First-principles data

cubic Mo in Im3̄m, brittle cleavage along a (100) sheet of Cr solutes occupying Mo lattice sites, chromium sheet concentration 2.52/nm², equivalent to 1 in every 4 primitive planar cells, neutral supercell, split at an interlayer distance of 1.58 Å and then relaxed, Cr on the exposed face | r2SCAN (remark: r2SCAN probably overstates the clean faces' magnetism) | QTAIM atomic charge q(Cr): 0.30 e | minimum Cr-Mo distance: 2.732 angstrom | z(Cr) − z(topmost host atom): 0.17 angstrom | μ(Cr): 3.30 Bohr magnetons
tetragonal Ti₂CN in I4₁/amd, Crᵢ diffusion, ordered phase of the alloy | r2SCAN | QTAIM charge of Cr in the ground-state configuration: 0.82 e | magnetic moment of Cr in the lowest-energy state: 0 Bohr magnetons | ground-state relaxation volume: 17.5 Å³ | closest Cr-N contact in the lowest-energy structure: 1.82 angstrom | closest Cr-C contact in the lowest-energy structure: 1.83 angstrom | closest Cr-Ti contact in the lowest-energy structure: 1.90 angstrom